Relaxed structures from a DFT study of interstitial H at the P core of the 30° Shockley partial in GaP (F-43m)

They can include metastable forms and reference structures, such as a clean host or a free molecule. Learned potentials proposed many of the starting structures, and made any amorphous part.

The defect in the dipole's cell (Ga288HP288, charge -2, net moment 1 μB), relaxed in r2SCAN:
577
Lattice="20.6184 -18.908 0.9328 19.5518 18.908 -0.8187 0 0 15.4207" pbc="T T T"
P 12.017 9.044 -0.347
Ga 27.629 9.851 -0.274
P 16.535 5.895 -0.179
Ga 25.444 6.682 -0.196
P 18.744 9.036 -0.157
P 25.418 9.038 -0.198
Ga 14.261 9.823 -0.225
P 14.286 12.19 -0.198
Ga 16.59 3.534 -0.117
Ga 23.288 3.534 -0.094
P 23.227 5.892 -0.146
Ga 18.765 6.675 -0.146
Ga 20.972 9.821 -0.149
P 20.978 12.181 -0.113
Ga 16.529 12.97 -0.124
Ga 23.203 12.974 -0.138
P 23.238 15.331 -0.065
Ga 14.558 0.385 0.038
P 16.589 15.33 -0.039
Ga 18.831 16.131 -0.01
P 12.38 -0.416 0.113
Ga 25.827 -2.746 0.226
Ga 12.457 -2.777 0.25
Ga 10.31 -5.976 0.441
P 30.426 -3.449 0.386
Ga 30.409 -5.836 0.478
P 10.297 -3.653 0.463
P 8.076 -6.719 0.578
Ga 5.908 -2.768 0.716
Ga 32.694 -2.702 0.826
P 5.994 -0.405 0.914
Ga 3.823 0.398 0.926
P 39.618 -0.408 1.074
Ga 37.425 0.397 1.125
P 32.866 -0.355 1.23
P 4.071 2.762 1.165
Ga 6.349 3.516 1.254
P 6.392 5.892 1.33
Ga 33.166 3.604 1.442
P 33.204 5.951 1.477
Ga 8.646 6.656 1.495
P 10.979 2.688 1.632
P 30.953 2.888 1.608
Ga 28.761 6.738 1.61
P 28.747 9.081 1.631
Ga 10.895 9.858 1.555
Ga 13.2 3.517 1.729
P 13.162 5.888 1.655
P 26.562 5.906 1.723
Ga 15.397 6.674 1.734
P 15.388 9.039 1.715
Ga 24.305 9.821 1.739
P 9.095 -0.562 1.798
P 17.727 2.748 1.832
P 24.407 2.749 1.837
Ga 19.947 3.531 1.844
Ga 26.616 3.544 1.775
P 19.888 5.89 1.789
Ga 22.11 6.675 1.782
P 22.084 9.032 1.774
Ga 17.623 9.821 1.768
P 17.64 12.183 1.804
P 24.301 12.173 1.773
Ga 19.873 12.973 1.824
P 28.887 -0.39 1.88
Ga 24.535 0.39 1.934
P 19.923 15.333 1.906
Ga 22.156 16.136 1.888
P 15.657 -0.399 1.994
P 22.325 -0.403 1.968
Ga 11.178 0.335 2.008
Ga 17.859 0.39 1.967
P 18.007 -16.142 2.124
Ga 20.234 -15.345 2.096
P 20.235 -3.543 2.1
Ga 15.767 -2.757 2.114
Ga 22.457 -2.76 2.105
P 20.298 -12.983 2.168
Ga 15.866 -12.18 2.221
Ga 22.532 -12.198 2.182
P 15.871 -9.825 2.241
P 22.552 -9.834 2.204
Ga 24.79 -9.055 2.25
Ga 18.091 -9.042 2.201
P 18.069 -6.685 2.181
P 24.78 -6.691 2.219
Ga 13.611 -5.908 2.244
Ga 20.291 -5.902 2.168
P 13.565 -3.553 2.188
P 26.974 -3.536 2.195
Ga 29.205 -2.709 2.237
Ga 30.939 0.63 2.24
Ga 27.016 -5.899 2.287
P 29.282 -9.866 2.388
Ga 11.422 -9.062 2.355
P 11.406 -6.718 2.369
P 31.534 -6.666 2.441
Ga 9.172 -2.778 2.379
Ga 6.966 -5.942 2.527
P 6.979 -3.606 2.6
Ga 33.786 -5.911 2.651
P 33.838 -3.549 2.736
Ga 36.104 -2.778 2.83
Ga 7.27 0.363 2.844
P 2.733 -0.402 2.854
Ga 0.539 0.4 2.914
P 36.33 -0.419 3.035
Ga 34.141 0.361 3.129
P 7.49 2.722 3.192
P 34.248 2.751 3.326
Ga 32.098 6.731 3.421
Ga 9.773 3.45 3.48
Ga 29.887 3.701 3.547
P 9.775 5.845 3.456
P 29.86 6.024 3.538
P 12.017 9.046 3.509
Ga 12.012 6.664 3.556
Ga 14.259 9.828 3.631
Ga 27.637 9.843 3.58
P 14.36 2.74 3.692
P 27.728 2.76 3.695
Ga 16.586 3.529 3.74
P 16.532 5.891 3.677
P 23.231 5.893 3.708
Ga 18.762 6.673 3.71
Ga 25.448 6.687 3.656
P 18.744 9.034 3.698
P 25.42 9.042 3.656
Ga 20.972 9.822 3.706
P 14.28 12.197 3.659
P 20.982 12.182 3.741
Ga 16.524 12.972 3.735
Ga 23.209 12.975 3.717
Ga 27.802 0.377 3.823
P 21.075 2.745 3.781
Ga 23.288 3.533 3.759
P 16.578 15.333 3.825
P 23.248 15.334 3.792
Ga 18.821 16.133 3.847
P 18.997 -0.4 3.898
P 25.608 -0.404 3.899
Ga 14.509 0.382 3.904
Ga 21.203 0.387 3.884
P 21.335 -16.138 4.015
Ga 23.582 -15.348 4.029
P 16.897 -3.545 4.042
Ga 19.108 -2.757 4.016
P 12.313 -0.42 3.962
Ga 16.904 -15.349 4.068
P 16.965 -12.984 4.132
P 23.646 -12.983 4.11
Ga 19.188 -12.196 4.102
P 19.203 -9.833 4.125
Ga 21.431 -9.05 4.127
P 21.414 -6.689 4.104
Ga 16.95 -5.901 4.107
Ga 23.645 -5.909 4.131
P 23.59 -3.55 4.055
Ga 12.439 -2.771 4.117
Ga 25.818 -2.755 4.089
Ga 25.894 -12.209 4.178
P 25.919 -9.837 4.19
Ga 14.758 -9.042 4.177
P 14.736 -6.69 4.161
P 28.173 -6.668 4.24
P 30.44 -3.445 4.237
P 12.545 -9.835 4.259
Ga 28.163 -9.05 4.291
Ga 10.284 -5.919 4.304
Ga 30.413 -5.834 4.331
P 10.247 -3.571 4.31
P 8.072 -6.721 4.434
Ga 5.926 -2.778 4.564
Ga 32.73 -2.733 4.669
P 6.079 -0.414 4.726
Ga 31.005 0.627 4.721
Ga 3.887 0.4 4.779
P 39.583 -0.405 4.937
Ga 37.383 0.397 5.004
P 4.08 2.765 5.019
P 33.052 -0.413 5.075
Ga 6.35 3.532 5.099
P 6.393 5.903 5.183
Ga 33.186 3.609 5.274
P 33.211 5.954 5.326
P 30.988 2.871 5.424
Ga 8.647 6.658 5.35
Ga 10.895 9.86 5.411
P 10.957 2.687 5.477
P 13.156 5.88 5.511
Ga 28.757 6.743 5.491
P 28.746 9.083 5.498
Ga 13.191 3.507 5.583
Ga 26.607 3.548 5.611
P 19.888 5.89 5.643
P 26.558 5.908 5.578
Ga 15.393 6.67 5.588
Ga 22.111 6.674 5.635
P 15.386 9.036 5.568
P 22.083 9.031 5.629
Ga 17.622 9.818 5.622
Ga 24.304 9.817 5.595
P 24.298 12.17 5.631
P 29.062 -0.34 5.726
P 17.73 2.747 5.685
P 24.401 2.749 5.692
Ga 19.949 3.53 5.698
P 17.641 12.179 5.657
Ga 19.874 12.971 5.677
Ga 22.154 16.137 5.738
P 15.676 -0.403 5.826
P 22.305 -0.406 5.834
Ga 17.873 0.389 5.809
Ga 24.505 0.389 5.811
P 19.924 15.331 5.756
Ga 11.154 0.344 5.871
P 17.998 -16.141 5.982
Ga 20.228 -15.345 5.953
P 20.296 -12.982 6.023
Ga 22.53 -12.195 6.037
P 18.069 -6.685 6.037
Ga 20.29 -5.903 6.024
P 13.575 -3.563 6.031
P 20.232 -3.545 5.957
P 26.995 -3.519 6.048
Ga 15.773 -2.761 5.961
Ga 22.453 -2.762 5.962
Ga 15.872 -12.177 6.073
P 15.872 -9.823 6.096
P 22.554 -9.831 6.059
Ga 24.792 -9.05 6.106
Ga 18.092 -9.042 6.056
P 24.787 -6.683 6.074
Ga 13.616 -5.916 6.093
Ga 27.026 -5.886 6.141
Ga 29.233 -2.677 6.085
P 29.282 -9.864 6.245
Ga 11.425 -9.073 6.196
P 11.413 -6.734 6.194
P 31.531 -6.665 6.298
Ga 9.179 -2.856 6.307
Ga 6.963 -5.951 6.386
Ga 33.782 -5.909 6.516
P 6.967 -3.613 6.466
P 33.826 -3.545 6.614
Ga 36.088 -2.766 6.695
P 2.738 -0.4 6.682
Ga 0.548 0.402 6.746
Ga 7.13 0.377 6.708
P 9.217 -0.585 6.763
P 36.262 -0.402 6.925
Ga 34.055 0.422 7.047
P 7.468 2.724 7.04
P 34.235 2.787 7.192
Ga 9.765 3.437 7.338
P 9.77 5.836 7.312
Ga 32.095 6.718 7.274
Ga 29.893 3.594 7.382
P 29.876 5.949 7.385
Ga 12.008 6.659 7.41
P 12.016 9.043 7.364
Ga 27.627 9.845 7.438
P 14.367 2.735 7.543
P 27.709 2.774 7.541
P 16.534 5.893 7.531
Ga 25.444 6.679 7.514
P 25.416 9.035 7.512
Ga 14.259 9.821 7.485
P 14.285 12.189 7.512
Ga 27.877 0.421 7.617
P 21.075 2.744 7.638
Ga 16.588 3.532 7.592
Ga 23.288 3.533 7.615
P 23.227 5.891 7.564
Ga 18.763 6.674 7.564
P 18.742 9.034 7.553
Ga 20.971 9.82 7.561
P 20.976 12.18 7.597
Ga 16.528 12.969 7.586
Ga 23.201 12.972 7.572
P 23.231 15.329 7.648
P 25.664 -0.393 7.727
Ga 14.572 0.377 7.746
Ga 21.189 0.385 7.746
P 16.587 15.33 7.671
Ga 18.829 16.132 7.699
P 12.401 -0.426 7.786
P 18.985 -0.401 7.758
P 21.337 -16.138 7.867
Ga 16.903 -15.343 7.928
Ga 23.583 -15.347 7.882
P 16.893 -3.547 7.898
P 23.597 -3.544 7.908
Ga 19.104 -2.758 7.872
Ga 25.827 -2.747 7.937
P 16.963 -12.98 7.989
P 23.646 -12.982 7.963
Ga 19.187 -12.194 7.959
Ga 25.894 -12.211 8.035
P 19.204 -9.832 7.981
P 25.918 -9.838 8.047
Ga 14.754 -9.049 8.033
Ga 21.433 -9.048 7.983
P 14.732 -6.695 8.017
P 21.418 -6.687 7.959
Ga 16.946 -5.904 7.963
Ga 23.649 -5.905 7.985
Ga 12.461 -2.785 7.962
P 12.538 -9.842 8.112
Ga 28.162 -9.051 8.147
P 28.169 -6.67 8.097
P 30.426 -3.448 8.097
Ga 10.318 -6.016 8.155
Ga 30.409 -5.835 8.189
P 10.314 -3.705 8.159
P 8.075 -6.727 8.29
Ga 5.897 -2.769 8.421
Ga 32.694 -2.701 8.536
P 5.961 -0.401 8.596
Ga 3.799 0.405 8.649
P 39.616 -0.408 8.779
Ga 37.423 0.397 8.833
P 32.867 -0.355 8.939
P 4.065 2.766 8.879
Ga 6.345 3.52 8.961
P 6.39 5.894 9.042
Ga 33.166 3.603 9.153
P 33.203 5.951 9.188
Ga 8.645 6.652 9.207
P 10.977 2.684 9.33
P 30.953 2.887 9.319
Ga 28.761 6.733 9.32
P 28.748 9.074 9.341
Ga 10.894 9.857 9.266
Ga 13.202 3.514 9.433
P 13.161 5.884 9.363
P 26.561 5.903 9.433
Ga 15.397 6.672 9.443
P 15.386 9.037 9.425
Ga 24.304 9.817 9.449
P 17.729 2.747 9.54
P 24.407 2.748 9.547
Ga 26.615 3.542 9.485
P 19.888 5.89 9.499
Ga 22.11 6.674 9.492
P 22.082 9.031 9.484
Ga 17.622 9.82 9.479
P 17.637 12.182 9.515
P 24.298 12.17 9.483
Ga 19.87 12.971 9.534
P 9.126 -0.599 9.579
P 28.886 -0.39 9.59
Ga 24.535 0.389 9.645
Ga 19.948 3.531 9.553
P 19.917 15.331 9.616
Ga 22.148 16.134 9.599
P 15.676 -0.404 9.697
P 22.325 -0.403 9.68
Ga 11.232 0.338 9.678
Ga 17.872 0.39 9.676
P 18.006 -16.142 9.834
Ga 20.233 -15.345 9.807
P 20.235 -3.544 9.811
Ga 15.775 -2.762 9.822
Ga 22.457 -2.761 9.816
P 20.297 -12.982 9.878
Ga 15.866 -12.181 9.931
Ga 22.531 -12.198 9.892
P 22.552 -9.834 9.915
Ga 18.091 -9.043 9.911
P 18.069 -6.685 9.891
P 24.78 -6.691 9.931
Ga 20.291 -5.903 9.878
P 13.576 -3.564 9.893
P 26.973 -3.536 9.906
Ga 29.205 -2.709 9.947
P 15.871 -9.826 9.952
Ga 24.789 -9.055 9.962
Ga 13.618 -5.918 9.953
Ga 27.016 -5.898 9.998
Ga 30.939 0.629 9.951
P 29.281 -9.868 10.1
Ga 11.43 -9.089 10.063
P 11.422 -6.754 10.074
Ga 9.186 -2.865 10.058
P 31.533 -6.667 10.151
Ga 6.962 -5.948 10.236
P 6.971 -3.608 10.307
Ga 33.785 -5.912 10.362
P 33.837 -3.549 10.446
Ga 36.103 -2.778 10.54
Ga 7.2 0.354 10.511
P 2.709 -0.404 10.566
Ga 0.522 0.401 10.625
P 36.33 -0.419 10.745
Ga 34.14 0.361 10.84
P 7.49 2.706 10.893
P 34.247 2.752 11.038
Ga 32.099 6.727 11.135
Ga 9.779 3.435 11.188
P 9.775 5.833 11.167
P 29.86 6.022 11.25
P 12.016 9.043 11.219
Ga 29.887 3.7 11.258
Ga 12.012 6.66 11.265
Ga 14.258 9.826 11.34
Ga 27.635 9.837 11.289
P 14.363 2.739 11.399
P 27.728 2.759 11.406
Ga 16.589 3.53 11.448
P 16.533 5.892 11.386
P 23.231 5.891 11.418
Ga 18.763 6.673 11.419
Ga 25.448 6.685 11.366
P 18.743 9.034 11.408
P 25.419 9.039 11.365
Ga 20.972 9.821 11.416
P 14.279 12.196 11.369
Ga 16.523 12.971 11.445
Ga 23.206 12.972 11.426
Ga 27.802 0.376 11.534
P 21.075 2.745 11.492
Ga 23.288 3.532 11.469
P 20.979 12.18 11.451
P 16.576 15.332 11.536
P 23.243 15.331 11.501
P 12.34 -0.426 11.649
P 18.998 -0.4 11.612
P 25.607 -0.404 11.61
Ga 14.532 0.381 11.598
Ga 21.204 0.387 11.596
Ga 18.818 16.132 11.559
P 21.331 -16.138 11.727
Ga 23.578 -15.346 11.743
Ga 19.109 -2.758 11.728
Ga 16.903 -15.348 11.779
P 16.964 -12.984 11.844
P 23.644 -12.982 11.821
Ga 19.187 -12.196 11.813
P 19.202 -9.833 11.837
Ga 21.43 -9.05 11.838
P 21.414 -6.689 11.816
Ga 16.951 -5.902 11.819
Ga 23.644 -5.909 11.842
P 16.898 -3.546 11.755
P 23.589 -3.549 11.767
Ga 12.452 -2.784 11.817
Ga 25.817 -2.755 11.8
Ga 25.894 -12.214 11.893
P 25.919 -9.84 11.903
Ga 14.759 -9.044 11.889
P 14.738 -6.692 11.875
P 30.439 -3.445 11.947
P 12.547 -9.841 11.976
Ga 28.163 -9.052 12.003
P 28.172 -6.67 11.951
Ga 10.297 -5.965 11.998
Ga 30.413 -5.835 12.042
P 10.272 -3.626 11.992
P 8.072 -6.727 12.141
Ga 5.916 -2.77 12.272
H 8.922 -0.589 12.319
Ga 32.729 -2.734 12.38
P 6.04 -0.405 12.442
Ga 31.006 0.626 12.432
Ga 3.856 0.398 12.489
P 39.576 -0.406 12.651
Ga 37.378 0.397 12.716
P 4.077 2.761 12.73
P 33.053 -0.413 12.786
Ga 6.356 3.51 12.812
P 6.395 5.887 12.895
Ga 33.186 3.609 12.987
P 33.211 5.955 13.041
P 30.988 2.871 13.135
Ga 8.648 6.651 13.061
Ga 10.894 9.857 13.121
P 10.977 2.693 13.196
P 13.161 5.888 13.22
Ga 28.757 6.744 13.202
P 28.745 9.084 13.208
Ga 13.207 3.519 13.293
Ga 26.607 3.548 13.322
P 26.558 5.908 13.289
Ga 15.398 6.673 13.299
Ga 22.111 6.673 13.346
P 15.387 9.038 13.278
P 22.082 9.03 13.339
Ga 17.624 9.819 13.333
Ga 24.304 9.815 13.305
P 24.296 12.168 13.339
P 29.063 -0.341 13.436
P 17.729 2.748 13.396
P 24.4 2.749 13.403
Ga 19.949 3.53 13.409
P 19.888 5.889 13.354
P 17.641 12.18 13.367
Ga 19.873 12.971 13.388
Ga 22.154 16.136 13.449
P 15.668 -0.401 13.539
P 22.304 -0.405 13.546
Ga 17.869 0.39 13.521
Ga 24.504 0.389 13.523
P 19.923 15.331 13.466
Ga 11.279 0.367 13.593
P 17.996 -16.142 13.693
Ga 20.226 -15.345 13.665
P 20.294 -12.982 13.734
Ga 22.529 -12.195 13.749
P 18.068 -6.685 13.75
Ga 20.29 -5.903 13.736
P 13.573 -3.56 13.744
P 20.231 -3.545 13.67
Ga 15.774 -2.759 13.673
Ga 22.452 -2.762 13.674
P 9.161 -0.604 13.727
Ga 15.871 -12.177 13.785
P 15.872 -9.823 13.809
P 22.553 -9.831 13.77
Ga 24.792 -9.051 13.817
Ga 18.091 -9.042 13.768
P 24.787 -6.684 13.785
Ga 13.615 -5.915 13.805
P 26.995 -3.519 13.758
Ga 29.233 -2.677 13.796
Ga 11.425 -9.072 13.913
P 11.412 -6.732 13.912
Ga 27.026 -5.887 13.851
P 29.282 -9.87 13.955
P 31.53 -6.667 14.008
Ga 9.192 -2.924 13.982
Ga 6.96 -5.956 14.093
Ga 33.781 -5.91 14.227
P 6.962 -3.616 14.171
P 33.825 -3.546 14.324
Ga 36.087 -2.767 14.406
P 2.729 -0.403 14.397
Ga 0.542 0.402 14.46
Ga 7.155 0.369 14.454
P 36.262 -0.402 14.638
Ga 34.055 0.421 14.759
P 7.489 2.714 14.76
P 34.235 2.785 14.903
P 9.774 5.836 15.023
Ga 32.094 6.724 14.988
Ga 9.782 3.438 15.064
Ga 29.893 3.595 15.093
P 29.876 5.952 15.096
Ga 12.011 6.662 15.123
Ga 27.878 0.422 15.328
P 14.368 2.743 15.257
P 21.074 2.744 15.349
P 27.709 2.775 15.251
P 25.665 -0.392 15.437
P 18.979 -0.4 15.472
Ga 21.186 0.386 15.458
P 21.337 -16.138 15.577
Ga 16.903 -15.344 15.64
Ga 23.583 -15.348 15.594
P 16.888 -3.544 15.612
P 23.597 -3.543 15.619
Ga 19.101 -2.757 15.584
P 16.963 -12.98 15.701
P 23.646 -12.983 15.673
Ga 19.187 -12.194 15.67
Ga 25.896 -12.216 15.744
P 19.205 -9.832 15.692
Ga 14.752 -9.045 15.745
Ga 21.433 -9.048 15.693
P 14.729 -6.69 15.731
P 21.418 -6.686 15.67
Ga 16.944 -5.901 15.675
Ga 23.649 -5.904 15.695
P 12.535 -9.834 15.831
P 25.919 -9.842 15.756
P 28.169 -6.671 15.807
Ga 28.162 -9.052 15.856
